Simulation summary

gas-phase dissociation Y(NH2)(OiPr)2 → Y(OiPr)2 + NH2 / B2GP-PLYP-D3(BJ)//ωB97X-D3(BJ) (remark: not checked against measurements) / bond cleavage energy at 0 K 3.97 eV
gas-phase ZrCl4(PH3) fragmenting into ZrCl3(PH3) and atomic chlorine / CCSD(T)//ωB97X-D3(BJ) (remark: not checked against measurements) / bond cleavage energy at 0 K 4.72 eV
gas-phase dissociation NiF(iPr-amd) → NiF + iPr-amd, iPr-amd: N,N'-diisopropylacetamidinato / B2GP-PLYP-D3(BJ)//ωB97X-D3(BJ) (remark: not checked against measurements) / bond cleavage energy at 0 K 3.68 eV
gas-phase dissociation SnHEt3 → SnHEt2 + C2H5 / CCSD(T)//ωB97X-D3(BJ) (remark: not checked against measurements) / bond cleavage energy at 0 K 2.80 eV
gas-phase dissociation Co(EtCp)(OH) → Co(EtCp) + OH / r2SCAN-D4//ωB97X-D3(BJ) (remark: not checked against measurements) / bond cleavage energy at 0 K 4.28 eV
the gas-phase dissociation Cu(nacnac)(N2) → Cu(nacnac) + N2, nacnac: N,N'-dimethyl-2,4-pentanediiminato / ωB97M-V//ωB97X-D3(BJ) (remark: not checked against measurements) / bond cleavage energy at 0 K 0.44 eV
gas-phase SnCl3(OSiH3) fragmenting into SnCl2(OSiH3) and atomic chlorine / CCSD(T)//ωB97X-D3(BJ) (remark: not checked against measurements) / bond cleavage energy at 0 K 3.64 eV
vapor-phase Cr(C6H6) splitting into one chromium atom and C6H6 / r2SCAN-D4//ωB97X-D3(BJ) (remark: not checked against measurements) / bond cleavage energy at 0 K 0.27 eV